Simulation summary

optB88-vdW//r2SCAN+rVV10 gives the reaction O-H* + Ru(tmm)(CO)3 → O-Ru(CO)3(tmm·H)* (Ru(tmm)(CO)3 = tricarbonyl(trimethylenemethane)ruthenium) at a full inhibitor layer of butanoic acid (bound by nPrCOOH + OH* → C4H7O2* + H2O; 3.4 per nm²), less one molecule per cell, on a-SiO2 slab with 4.1 surface OH per nm² (simulation cell cross-section 1.45 nm²) (remark: not checked against measurements; an unconfirmed saddle; one patch of a glass that a learned potential made; the slab has a lower form) a transition-state energy (relative to the separated reactants) of 0.16 eV, an activation barrier (from the adsorbed state) of 0.96 eV and a shift of the transition-state energy by the inhibitor (inhibited less uninhibited surface, each at its best site) of 0.26 eV.